Calculated properties

elementary step SiH2I2* → SiH2I* + I* on the Si-precovered (7.6 per nm²) Si-terminated IrSi(011) surface, axes b < a < c, supercell area of 1.57 nm² by r2SCAN+rVV10//rev-vdW-DF2 (remark: the same calculation in rev-vdW-DF2 missed its lab check on clean surfaces' barriers; DFT didn't follow the whole path; it binds differently on the clean surface; the clean surface's value is doubtful) -> TS energy shift, covered minus clean surface, gas-referenced 0.07 eV